Computed values

PbPdPt2O6 (Cmmm)
functional: PBEsol
formation energy from the elements: -0.69 eV/atom

Pt<sub>2</sub>ZnSi<sub>2</sub> (No. 12)
functional: PBEsol
formation energy from the elements: -0.54 eV/atom

ordered In<sub>2</sub>CS<sub>0.5</sub>Te<sub>0.25</sub>Se<sub>0.25</sub> (No. 44)
functional: SG4
remark: doubtful: it includes the strain energy of another functional's geometry
formation energy from the elements: 0.48 eV/atom

BaPdSb<sub>2</sub> (No. 63)
functional: vdW-DF-cx
remark: doubtful
electronic DOS in a window of about ±0.2 eV centered on the Fermi energy: 0.321 states/eV per atom

ZnInAsSe (No. 160)
functional: SCAN
conduction-band effective mass: 0.05 m_0

FeCo<sub>3</sub>B<sub>2</sub> (No. 42)
functional: PET-OMat-S (machine-learned potential)
compression modulus: 250 GPa

Sr2SiH8 (C2/m)
functional: PBEsol
harmonic mean of the directional hole effective masses: 2.000 m_0

TaWZrS<sub>6</sub> (No. 8)
functional: PET-MAD-S 1.6 (machine-learned potential)
remark: doubtful: it includes the strain energy of another functional's geometry
formation energy from the elements: -1.23 eV/atom

Hg<sub>2</sub>MgTe<sub>3</sub> (No. 139)
functional: HSEsol
calculated bandgap energy: 0.00 eV

Sc<sub>2</sub>Mo<sub>2</sub>BC<sub>2</sub> (No. 1)
functional: OFR2
remark: doubtful: it includes the strain energy of another functional's geometry
formation energy from the elements: -0.45 eV/atom

KAuS<sub>2</sub>O<sub>8</sub> (No. 2)
functional: HLE16
remark: doubtful
conduction-band effective mass: 7.52 m_0

Ca<sub>3</sub>LuNP<sub>2</sub> (No. 71)
functional: r²SCAN
atomic volume: 21.7 Å³ per atom

Cu<sub>5</sub>Sn (No. 155), shear strain of +1.5% between the [1-100] and [0001] directions
functional: r²SCAN
average distance from each atom to its closest neighbor: 2.598 angstrom
shortest bond length from Cu to its first coordination sphere: 2.570 angstrom
maximum distance from Cu to its first-shell neighbors: 2.702 angstrom

HfGeW₂Si₂ (Amm2, orthorhombic)
functional: HSE06
calculated bandgap energy: 0.00 eV

V<sub>2</sub>PdAuNi<sub>8</sub> (No. 115)
functional: vdW-DF-cx
remark: doubtful: it includes the strain energy of another functional's geometry
formation energy from the elements: -0.09 eV/atom

Mg2AgH5 (Cmcm)
functional: HSE06
formation energy from the elements: -0.01 eV/atom